Simulation summary

According to r2SCAN, TiNi15Si4 (P4/mmm) has a magnetization M of 0.00 μ_B/atom.
At the r2SCAN level, ReLiO$_3$ (P2/c) shows a computed band-gap energy of 0.06 eV.
At the r2SCAN+rVV10 level, the (010) facet of MgYCsSe$_3$ (Cmcm) (remark: about 0.3 eV less on a face of like energy) shows a VBM depth below vacuum (semi-local functional) of 3.66 eV and an electron affinity (semilocal DFT) of 0.85 eV.
According to HSE06+D3, W4Sb3As3Se8 (P3) (no spin) has a formation energy of -0.35 eV atom⁻¹.
According to r2SCAN, Mg3BeGa5 (P321) has a volume per atom of 17.2 Å3/atom.
At the r2SCAN level, Si4P2S5 (P42/mcm) shows a formation energy of -0.55 eV atom⁻¹.
At the G0W0 with spin-orbit coupling level, HgBaTe$_2$ (I4/mcm) shows a computed band-gap energy of 1.04 eV.
At the r2SCAN level, the (112) facet of Fe$_3$Mn$_2$ (C2/c) shows a work function φ of 4.17 eV.
At the r2SCAN level, the (0001) facet of Nb$_3$K$_2$Se$_6$ (P6$_3$/mcm) shows a specific surface energy of 0.35 J m⁻².
According to r2SCAN, the (110) facet of Rh$_5$Ge$_3$ (Pbam) has a specific surface energy of 1.68 J m⁻².
According to r2SCAN, AlTiCu$_2$ (Fm$\bar{3}$m) has a square root of the Fermi-surface average of v_F² of 5.53 10⁵ m/s.
At the r2SCAN+rVV10 level, In4AsP3 (P63mc) shows a magnetization M of 0.00 μ_B/atom.
At the HSE06 level, NbGd$_{16}$Si$_7$O$_{40}$ (P1) shows a computed band-gap energy of 2.45 eV.
According to r2SCAN+rVV10, Lu3CuS5 (P2/m) has a formation energy of -1.94 eV atom⁻¹.
According to r2SCAN, RuMg$_2$H$_6$ (Fm$\bar{3}$m) has a volume per atom of 8.0 Å3/atom.
At the r2SCAN+rVV10 level, Va$_{Te}$ (q = 0) in PrTlTe$_2$ (R$\bar{3}$m) (Te-rich) shows an E$_{form}$ of 3.92 eV.
According to r2SCAN+U, MnCaGeO$_4$ (Pnma) has a maximum magnetic moment on an individual atom of 4.17 Bohr magnetons, a μ$_{0M}$ of 0.00 T and a ferromagnetic stabilization energy relative to the lowest competing magnetic order of -7 meV per magnetic atom.
At the r2SCAN level, Tl2Mg12Cd4InAlSe18 (Pm) shows a formation energy of -1.14 eV atom⁻¹.
According to r2SCAN, RhY$_8$Se$_7$ (Cmmm) has a shear modulus of 43 GPa and an elastic modulus (E) of 108 GPa.
At the r2SCAN level, CdSb$_2$O$_6$ (P4$_2$/mnm) shows a theoretical density of 6.80 g/cc, a ΔE vs. competing phases of 48 meV/atom and an atomisation energy per atom of 4.07 eV atom⁻¹.
At the r2SCAN level, InNi$_4$Sc (F$\bar{4}$3m) shows a shear modulus of 70 GPa and an elastic modulus (E) of 184 GPa.
According to r2SCAN+U, FeMg$_4$O$_5$ (Cm) has a formation energy of -2.72 eV atom⁻¹.
According to PBEsol, Pb2Sc9N6S2 (P-3m1) has a formation energy of -1.77 eV atom⁻¹.
At the r2SCAN level, CsSc4Ir12Zn2Sn2 (Cmmm) shows a magnetization M of 0.00 μ_B/atom.
According to PBEsol, the (100) facet of BiRu$_4$Ti$_2$Sc (I4/mmm) has a specific surface energy of 2.17 J m⁻².
According to r2SCAN, CaNi35Zn44 (P-1) has a shear modulus of 43 GPa and an elastic modulus (E) of 117 GPa.
At the r2SCAN level, NaAu (P213) shows a volume per atom of 21.3 Å3/atom.
At the r2SCAN level, MoSc$_2$Si$_2$ (C2/m) shows a volume per atom of 17.9 Å3/atom.
At the r2SCAN level, Mo₆NdAs₂S₆ (R-3, rhombohedral) shows a theoretical density of 6.18 g/cc, a ΔE vs. competing phases of 160 meV/atom and a D(E$_F$) of 0.42 per eV per atom.
According to r2SCAN, the (110) surface of Th4TiN5 (Immm) has a work function φ of 2.31 eV.
At the r2SCAN level, Ti$_2$HfAgS$_6$ (P$\bar{3}$1m) shows a computed band-gap energy of 0.00 eV.
At the an optimally tuned hybrid (PBE-based) level, antimony sulfobromide (SbSBr) (Pnma) shows an optimally tuned α$_{SR}$ of 20.8 % and a spread Ω of the Wannier function used in the optimal tuning of 3.56 Å².